With MS0, we obtain for Sc8AsP3S4 (R-3m) (remark: doubtful: it includes the strain energy of another functional's geometry) a formation energy of -1.82 eV per atom.
With LDA, we obtain for Cr3Si (Fm-3m) a formation energy of -0.17 eV per atom. Experimentally, Cr3Si (Pm-3n) has a formation enthalpy of -141.5 kJ/mol, or -0.3666 eV/atom (298 K).